DFT results

We ran PBEsol on a doped GaAs layer (d = 0.8 µm, N = 1·10¹⁵ cm⁻³) and found that its ΔE vs. binaries is 0.0 meV/atom.

When GaSb at +1.25% strain is calculated with PBEsol, the ΔE vs. binaries is 0.0 meV/atom.

We ran PBEsol on GaInSb2 (ε = −1.5%) and found that its ΔE vs. binaries is 15.6 meV/atom.

We ran PBEsol on 10 µm of 2H-BP, doped to 7e15 cm⁻³ and found that its ΔE vs. binaries is 7.2 meV/atom.